ωB97X-D3(BJ) run on ReF₆ + BH₃ → ReHF₅ + BH₂F ligand-exchange transition state in the gas phase, doublet path, step 1 of 2 finished: Re-F distance (bond that the reaction breaks) = 1.91 Å, Re-F Mayer bond order (bond that the reaction breaks) = 0.76, B-H distance (bond that the reaction breaks) = 1.21 Å, B-H Mayer bond order (bond that the reaction breaks) = 0.87, Re-H distance (bond that the reaction forms) = 2.58 Å, Re-H Mayer bond order (bond that the reaction forms) = 0.11